First-principles data

r2SCAN+U run on Sr2CoF6 (P2_1/c) finished: band gap pressure coefficient = -8.4 meV/GPa, calculated hydrostatic deformation potential of the gap (dE_g/dlnV) = 0.31 eV, calculated direct-gap volume deformation potential aV = 0.20 eV, d ln M/d ln V = -0.01, B = 37.1 GPa
r2SCAN+rVV10 shifted to the HSE06 gap run on Ag4BiF7 (C2/m) finished: static refractive index n(0) = 1.87, optical dielectric constant = 3.48, index of refraction at 589 nm = 1.92, Δn(λ → ∞) = 0.068, birefringence value (Δn) at λ = 589 nm = 0.078, direct-transition absorption onset at α = 1 × 10⁴ cm⁻¹ = 3.18 eV